At the r²SCAN level, CsRb2MgBr5 (Immm) (-0.75% biaxial strain in the (100) plane) shows a lowest zone-center optical phonon frequency (negative if imaginary) of 38.60 cm-1, an average high-frequency dielectric constant of 2.671 and a n∞ (orientational average) of 1.634.

At the HSE level, orthorhombic GaRuZn (Pmmm) (at the lattice parameters of MgRuGa) shows a lowest zone-center optical phonon frequency (negative if imaginary) of 94.54 cm-1.